Calculated properties

At the the Bethe-Salpeter equation (on r²SCAN's bands) level, AlNbO4 (space group Pbcn, No. 60) shows a BSE binding energy of the lowest singlet exciton of 0.570 eV, a splitting between the lowest singlet and the lowest bright exciton of 12 meV, an energy spacing from the lowest singlet exciton (S1) to the first nondark one of 12 meV, a total oscillator strength f_tot of the first bright exciton of 2.03 per nm³, a lowest bright exciton oscillator strength for optimally polarised light of 6.1 per nm³ and an exciton singlet–triplet splitting of 106.5 meV. At the the Bethe-Salpeter equation (on r²SCAN's bands) level, Sn4O(PO4)2 (space group I-4, No. 82) (gap: G0W0) shows a BSE binding energy of the lowest singlet exciton of 0.460 eV, a splitting between the lowest singlet and the lowest bright exciton of 0.000 meV, an energy spacing from the lowest singlet exciton (S1) to the first nondark one of 0.000 meV, a total oscillator strength f_tot of the first bright exciton of 2.26 per nm³, a lowest bright exciton oscillator strength for optimally polarised light of 3.4 per nm³ and an exciton singlet–triplet splitting of 500.0 meV. According to the Bethe-Salpeter equation (on r²SCAN's bands), KBO2 (space group R-3c, No. 167) (gap: G0W0) has a BSE binding energy of the lowest singlet exciton of 1.204 eV, a splitting between the lowest singlet and the lowest bright exciton of 566 meV, an energy spacing from the lowest singlet exciton (S1) to the first nondark one of 552 meV, a total oscillator strength f_tot of the first bright exciton of 0.54 per nm³, a lowest bright exciton oscillator strength for optimally polarised light of 0.8 per nm³ and an exciton singlet–triplet splitting of 71.7 meV. At the the Bethe-Salpeter equation (on r²SCAN's bands) level, NaBa2BrO6 (space group Fm-3m, No. 225) shows a BSE binding energy of the lowest singlet exciton of 0.936 eV and an exciton singlet–triplet splitting of 317.2 meV. At the the Bethe-Salpeter equation (on r²SCAN's bands) level, PbAs2O6 (space group P-31m) shows a BSE binding energy of the lowest singlet exciton of 0.270 eV and a splitting between the lowest singlet and the lowest bright exciton of 0.000 meV. According to the Bethe-Salpeter equation (on r²SCAN's bands), TiP2S7 (space group C2) has a BSE binding energy of the lowest singlet exciton of 0.454 eV, a splitting between the lowest singlet and the lowest bright exciton of 0.000 meV, a total oscillator strength f_tot of the first bright exciton of 0.16 per nm³, a lowest bright exciton oscillator strength for optimally polarised light of 0.5 per nm³ and an exciton singlet–triplet splitting of 71.6 meV. According to the Bethe-Salpeter equation (on r²SCAN's bands), Sr2GaNbO6 (space group Fm-3m, No. 225) has a BSE binding energy of the lowest singlet exciton of 0.957 eV, a splitting between the lowest singlet and the lowest bright exciton of 687 meV and an exciton singlet–triplet splitting of 246.0 meV. At the the Bethe-Salpeter equation (on r²SCAN's bands) level, Ba2(NO2)(OH)3 (space group Amm2, No. 38) shows a BSE binding energy of the lowest singlet exciton of 3.586 eV and an exciton energy difference E(S1) − E(T1) of 1066.1 meV. At the the Bethe-Salpeter equation (on r²SCAN's bands) level, ZnCN2 (space group I-42d, No. 122) shows a BSE binding energy of the lowest singlet exciton of 0.798 eV, a splitting between the lowest singlet and the lowest bright exciton of 55 meV, an energy spacing from the lowest singlet exciton (S1) to the first nondark one of 55 meV and an exciton singlet–triplet splitting of 481.7 meV. According to the Bethe-Salpeter equation (on r²SCAN's bands), NaZr2Se3Br3 (space group P31m, No. 157) has a BSE binding energy of the lowest singlet exciton of 0.677 eV, a splitting between the lowest singlet and the lowest bright exciton of 62 meV and an exciton singlet–triplet splitting of 163.4 meV. At the the Bethe-Salpeter equation (on r²SCAN's bands) level, Cd(NH3)I (space group C2/m, No. 12) shows a BSE binding energy of the lowest singlet exciton of 0.407 eV, a splitting between the lowest singlet and the lowest bright exciton of 0.000 meV and an exciton singlet–triplet splitting of 485.7 meV. At the the Bethe-Salpeter equation (on r²SCAN's bands) level, ordered Ga0.5Al0.5BO3 (space group R-3, No. 148) (gap: G0W0) shows a BSE binding energy of the lowest singlet exciton of 0.749 eV, a splitting between the lowest singlet and the lowest bright exciton of 0.000 meV, an energy spacing from the lowest singlet exciton (S1) to the first nondark one of 0.000 meV, a total oscillator strength f_tot of the first bright exciton of 1.61 per nm³, a lowest bright exciton oscillator strength for optimally polarised light of 2.4 per nm³ and an exciton singlet–triplet splitting of 177.7 meV. According to the Bethe-Salpeter equation (on r²SCAN's bands), Ba2OsH6 (space group Fm-3m) has a BSE binding energy of the lowest singlet exciton of 0.970 eV and an exciton singlet–triplet splitting of 145.5 meV. According to the Bethe-Salpeter equation (on r²SCAN's bands), CsClF (space group I4/mmm, No. 139) (gap: HSE06) has a BSE binding energy of the lowest singlet exciton of 3.132 eV, a splitting between the lowest singlet and the lowest bright exciton of 1776 meV and an exciton singlet–triplet splitting of 776.5 meV. At the the Bethe-Salpeter equation (on r²SCAN's bands) level, Cs2UO4 (space group I4/mmm, No. 139) shows a BSE binding energy of the lowest singlet exciton of 1.227 eV, a splitting between the lowest singlet and the lowest bright exciton of 776 meV, a total oscillator strength f_tot of the first bright exciton of 1.83 per nm³, a lowest bright exciton oscillator strength for optimally polarised light of 2.7 per nm³ and an exciton singlet–triplet splitting of 565.7 meV. According to the Bethe-Salpeter equation (on r²SCAN's bands), TiGe2OF6 (space group C2, No. 5) has a BSE binding energy of the lowest singlet exciton of 3.068 eV, a splitting between the lowest singlet and the lowest bright exciton of 1845 meV, a total oscillator strength f_tot of the first bright exciton of 0.43 per nm³ and an exciton singlet–triplet splitting of 230.4 meV. According to the Bethe-Salpeter equation (on r²SCAN's bands), Li13(PNO3)(PO4)3 (space group Pm, No. 6) (gap: G0W0) has a BSE binding energy of the lowest singlet exciton of 0.893 eV, an energy spacing from the lowest singlet exciton (S1) to the first nondark one of 0.000 meV and an exciton singlet–triplet splitting of 40.6 meV. At the the Bethe-Salpeter equation (on r²SCAN's bands) level, sulvanite-type Cu3TaSe4 shows a BSE binding energy of the lowest singlet exciton of 0.305 eV, an energy spacing from the lowest singlet exciton (S1) to the first nondark one of 24 meV and an exciton singlet–triplet splitting of 123.6 meV. According to the Bethe-Salpeter equation (on r²SCAN's bands), Ba3HfO5 (space group P4/mmm) has a BSE binding energy of the lowest singlet exciton of 0.549 eV, a splitting between the lowest singlet and the lowest bright exciton of 0.000 meV, a total oscillator strength f_tot of the first bright exciton of 0.41 per nm³ and an exciton singlet–triplet splitting of 46.7 meV. At the the Bethe-Salpeter equation (on r²SCAN's bands) level, AcHO (space group P-43m, No. 215) shows a BSE binding energy of the lowest singlet exciton of 0.699 eV, a splitting between the lowest singlet and the lowest bright exciton of 0.000 meV, a total oscillator strength f_tot of the first bright exciton of 1.10 per nm³, a lowest bright exciton oscillator strength for optimally polarised light of 1.1 per nm³ and an exciton singlet–triplet splitting of 175.0 meV. According to the Bethe-Salpeter equation (on r²SCAN's bands), WSCl4 (space group I4, No. 79) has a BSE binding energy of the lowest singlet exciton of 1.633 eV, a splitting between the lowest singlet and the lowest bright exciton of 853 meV, a total oscillator strength f_tot of the first bright exciton of 1.60 per nm³, a lowest bright exciton oscillator strength for optimally polarised light of 2.4 per nm³ and an exciton singlet–triplet splitting of 395.8 meV. At the the Bethe-Salpeter equation (on r²SCAN's bands) level, SrTa2O6 (space group P-31m, No. 162) shows a BSE binding energy of the lowest singlet exciton of 1.295 eV, a splitting between the lowest singlet and the lowest bright exciton of 140 meV, a total oscillator strength f_tot of the first bright exciton of 0.30 per nm³ and an exciton singlet–triplet splitting of 152.4 meV. According to the Bethe-Salpeter equation (on r²SCAN's bands), RbNaSeO3 (space group P63mc) has a BSE binding energy of the lowest singlet exciton of 2.201 eV, a splitting between the lowest singlet and the lowest bright exciton of 101 meV, a total oscillator strength f_tot of the first bright exciton of 0.20 per nm³ and an exciton singlet–triplet splitting of 989.0 meV. According to the Bethe-Salpeter equation (on r²SCAN's bands), PbMoO4 (space group I41/amd, No. 141) has a BSE binding energy of the lowest singlet exciton of 0.532 eV, a splitting between the lowest singlet and the lowest bright exciton of 0.000 meV, a total oscillator strength f_tot of the first bright exciton of 1.81 per nm³ and a lowest bright exciton oscillator strength for optimally polarised light of 5.4 per nm³.